Computed values

cubic HfRh₃ intermetallic (space group Pm3̄m), substitutional Ti impurity at the Hf site (Ti_Hf), sublattice concentration 1/8 by r²SCAN+SOC -> mean density of states in a window of roughly ±0.4 eV centred on EF 0.850 states/eV per atom
monoclinic Hf₄Zr₂C₅N (space group Cm) by PBEsol -> mean density of states in a window of roughly ±0.4 eV centred on EF 0.162 states/eV per atom, mixing energy relative to Hf₂ZrN₃ and Hf₂ZrC₃ in the C2/m structure -31.32 meV atom⁻¹
Sc5Si3 (space group P63/mcm), neutral Sc vacancy (8-fold site), 32-atom cell by PBE -> mean density of states in a window of roughly ±0.4 eV centred on EF 0.654 states/eV per atom
orthorhombic platinum nickel silicide (PtNiSi₂) (space group Pmn2₁) by PBE -> mean density of states in a window of roughly ±0.4 eV centred on EF 0.297 states/eV per atom
orthorhombic Rb₂Bi₃ intermetallic (space group Fmmm) by PBE -> mean density of states in a window of roughly ±0.4 eV centred on EF 0.407 states/eV per atom
1T-IrTe₂, substitutional Nb impurity at the Ir site (Nb_Ir), 25% Nb-doped by PBE -> mean density of states in a window of roughly ±0.4 eV centred on EF 0.369 states/eV per atom
WMo3Pt2Ag2 (space group Pm) by rev-vdW-DF2 -> mean density of states in a window of roughly ±0.4 eV centred on EF 0.804 states/eV per atom
orthorhombic tantalum germanide (Ta₅Ge₃) (space group Fmmm), neutral Ta-site vacancy (V_Ta) (11-fold site), 32-site supercell by PBE (remark: doubtful: the average over energy may be far from the value at the Fermi level itself, and can even change the other way) -> mean density of states in a window of roughly ±0.4 eV centred on EF 0.371 states/eV per atom
MgZn2-type ZrRe₂ by revTPSS -> mean density of states in a window of roughly ±0.4 eV centred on EF 0.935 states/eV per atom
Ba2YCu3O8 (space group P4/mmm) by LDA -> mean density of states in a window of roughly ±0.4 eV centred on EF 0.515 states/eV per atom
hexagonal rhenium ruthenium boride (ReRuB₄) (space group P6̄m2), neutral C interstitial defect (Cᵢ), 24-site supercell by PBEsol -> mean density of states in a window of roughly ±0.4 eV centred on EF 0.234 states/eV per atom
monoclinic hafnium tantalum molybdenum carbide (HfTa₂Mo₃C₆) (space group Pm) by PBEsol -> mean density of states in a window of roughly ±0.4 eV centred on EF 0.404 states/eV per atom